## Ni5PSb [P4/mmm]
r2SCAN meta-GGA results
DOS at the Fermi level: 0.73 per eV per atom

## Sc3Mn4Ge4 [Immm]
r2SCAN meta-GGA results
orbital-resolved DOS at E_F for Sc 3d (eV⁻¹ per Sc atom): 0.91
orbital-resolved DOS at E_F for Mn 3d (eV⁻¹ per Mn atom): 0.86
orbital-resolved DOS at E_F for Ge 4s (eV⁻¹ per Ge atom): 0.015
orbital-resolved DOS at E_F for Ge 4p (eV⁻¹ per Ge atom): 0.21